First-principles data

r²SCAN predicts that monoclinic BaCuB₂O₅ (C2) has an energy required to separate the solid into free neutral atoms of 6.02 eV per atom.

r²SCAN predicts that CrAs (Pnma) has an energy required to separate the solid into free neutral atoms of 3.58 eV per atom.